{"compound": "CoB2SnO6", "space_group": "R-3", "method": "DFT-HSE06", "calculated max. energy gap near E_F [eV]": 4.548, "calculated energy separation between the highest filled and lowest empty states [eV]": 4.548, "maximum site-projected spin moment [μ_B]": 2.739}
{"compound": "Hf2RuSi2", "space_group": "C2/m", "system": "point defect Co_{Ru}, 1 in 6", "method": "vdW-DF3-opt2", "near-Fermi-level density of states (DOS, window half-width ≈ 0.4 eV) [states/eV per atom]": 0.514}
{"compound": "HfPdCu", "space_group": "P4/nmm", "system": "Ag substituting for Pd, 1 in 8", "method": "DFT-PBEsol", "ΔE_sub [eV]": 1.22}
{"compound": "Ba2Mg2Ga", "space_group": "P-1", "method": "HISS", "near-Fermi-level density of states (DOS, window half-width ≈ 0.4 eV) [states/eV per atom]": 0.526}
{"compound": "Ti2MoC3", "space_group": "Pnma", "method": "PET-OMat-S (machine-learned potential)", "remark": "without LO-TO splitting", "top zone-centre optical mode [cm-1]": 664}
{"compound": "Cd4SeSTe2", "space_group": "I-4", "method": "DFT (LDA)", "remark": "doubtful: it includes the strain energy of another functional's geometry", "alloy formation enthalpy from the I-42d parent compounds Cd2SeTe and Cd2STe [meV atom⁻¹]": 0.550}
{"compound": "BaSrAg2Zn2", "space_group": "P-3m1", "system": "point defect V_{Ag}^{0}, 24-atom cell, from the pure elements", "method": "optB88-vdW", "remark": "doubtful: it includes the strain energy of another functional's geometry", "defect formation energy [eV]": 0.81}
{"compound": "TiCu2Al", "space_group": "P63/mmc", "system": "(10-10) surface, 3.5 Å film", "method": "DFT (LDA)", "WF [eV]": 4.13}
{"compound": "Hf2CrIr", "space_group": "P4/mmm", "method": "DFT-r2SCAN", "near-Fermi-level density of states (DOS, window half-width ≈ 0.4 eV) [states/eV per atom]": 0.582, "spin polarisation near the Fermi level [%]": -57.63, "G_Hill [GPa]": 73.09, "Young's modulus E in the Hill approximation [GPa]": 192.2, "c11 [GPa]": 230.5, "c12 [GPa]": 162.0}
{"compound": "InGa5N5As", "space_group": "Cm", "system": "neutral N vacancy (site 1 of 5), 36-atom cell", "method": "DFT-r2SCAN", "near-Fermi-level density of states (DOS, window half-width ≈ 0.4 eV) [states/eV per atom]": 0.103}
{"compound": "(100)-oriented InGa3 surface", "space_group": "I4/mmm", "system": "6.1 Å film", "method": "DFT-r2SCAN", "WF [eV]": 4.28}
{"compound": "(100)-oriented GaAl3BAs5 surface", "space_group": "Imm2", "system": "7.7 Å film", "method": "HSEsol", "E_vac − E_CBM [eV]": 4.33}
{"compound": "Ga6Te4SeS", "system": "sheet", "method": "DFT-HSE06", "remark": "doubtful", "valence band maximum below the vacuum level [eV]": 5.79}
{"compound": "Hg3Zn2Te5", "space_group": "Imm2", "system": "(100) surface, 4.5 Å film", "method": "HSE12", "remark": "doubtful: it includes the strain energy of another functional's geometry", "surface energy [J m⁻²]": 0.14}
{"compound": "Ti6Ru7Al16", "space_group": "Fm-3m", "method": "rev-vdW-DF2", "near-Fermi-level density of states (DOS, window half-width ≈ 0.4 eV) [states/eV per atom]": 0.761}
{"compound": "Ta2MoSi2", "space_group": "P4/mbm", "system": "(100) surface, 9.8 Å film", "method": "DFT-HSE06", "calculated bandgap [eV]": 0.00}